SrWO4 in I41/amd, #141 | r2SCAN | shear modulus: 23.2 GPa | Young's modulus: 62 GPa
Ti3W2O11Cl2 in P-1, #2 | r2SCAN+rVV10 | shear modulus: 36 GPa | Young's modulus: 89 GPa
NbVO2 in R-3m, #166 | PBE | shear modulus: 143 GPa | Young's modulus: 358 GPa
TaPtSi in Pnma | r2SCAN | shear modulus: 81.6 GPa | Young's modulus: 220 GPa
CsSb2F11 in P21/c, #14 | r2SCAN+rVV10 | shear modulus: 9 GPa | Young's modulus: 24 GPa
CaNi2Sn2 in P21/m | PBE | shear modulus: 23.3 GPa | Young's modulus: 64 GPa
Tl2PtS3 in P21/m, #11 | r2SCAN | shear modulus: 13 GPa | Young's modulus: 35 GPa
RbK3Pd2C4 in Pm, #6 | r2SCAN+rVV10 | shear modulus: 16 GPa | Young's modulus: 42 GPa
Pb2TaMoO6 in C2/m, #12 | r2SCAN+U | shear modulus: 60.1 GPa | Young's modulus: 162 GPa
Zr2TiNS2 in P63/mmc, #194 | r2SCAN | shear modulus: 109 GPa | Young's modulus: 269 GPa
Ba2P7Br in P21/m, #11 | r2SCAN | shear modulus: 17 GPa | Young's modulus: 43 GPa
Ca3Al2B14 in I4/mmm, #139, ISPIN = 1 | r2SCAN | shear modulus: 89 GPa | Young's modulus: 220 GPa
ZrIn in P4/mmm | r2SCAN | shear modulus: 55 GPa | Young's modulus: 140 GPa
Li2ZnSiO4 in I-42m | r2SCAN | shear modulus: 58 GPa | Young's modulus: 147 GPa
Hf4SnB2Te in P-6m2, #187 | r2SCAN | shear modulus: 86 GPa | Young's modulus: 211 GPa
LiAgB2O4 in I-4 | r2SCAN+rVV10 | shear modulus: 68 GPa | Young's modulus: 182 GPa
MgAlB2 in R3m, #160 | r2SCAN | shear modulus: 84 GPa | Young's modulus: 205 GPa
WCr6Pt in Pm-3, #200, ISPIN = 1 | r2SCAN | shear modulus: 100 GPa | Young's modulus: 267 GPa
Hf2ZnC in Cmcm | r2SCAN | shear modulus: 80.5 GPa | Young's modulus: 204 GPa
MgV2N4 in P-3m1, #164 | r2SCAN+rVV10 | shear modulus: 70.3 GPa | Young's modulus: 182 GPa
beta-MoB2 in R-3m | r2SCAN | shear modulus: 237 GPa | Young's modulus: 567 GPa; vs measured: MoB2 (phase not stated): Young's modulus 569 GPa
HfPdGe in P-62m, #189 | r2SCAN | shear modulus: 70 GPa | Young's modulus: 184 GPa
LaPt2Si2 in I4/mmm | r2SCAN | shear modulus: 42 GPa | Young's modulus: 113 GPa
ScAuGe in P63mc, #186 | r2SCAN | shear modulus: 51 GPa | Young's modulus: 132 GPa
Pd7Ga in P-6m2 | PBE | shear modulus: 32.8 GPa | Young's modulus: 92 GPa
TaReB in P-62m, #189, ISPIN = 1 | PBE | shear modulus: 188 GPa | Young's modulus: 470 GPa
CsCuCl3 in Pm-3m, #221 | r2SCAN+rVV10 | shear modulus: 24 GPa | Young's modulus: 62 GPa
EuIr5 in P6/mmm | r2SCAN | shear modulus: 96 GPa | Young's modulus: 253 GPa
KCaCo4As4 in P4/mmm, no spin | r2SCAN | shear modulus: 37.1 GPa | Young's modulus: 93.6 GPa
Yb3Ga4Al5 in P4/mmm, #123 | r2SCAN | shear modulus: 63.7 GPa | Young's modulus: 148 GPa
BaMoO3(SeO3) in P21/c, #14 | r2SCAN+rVV10 | shear modulus: 31 GPa | Young's modulus: 80 GPa
HfTaTc2 in Fm-3m | r2SCAN | shear modulus: 103 GPa | Young's modulus: 269 GPa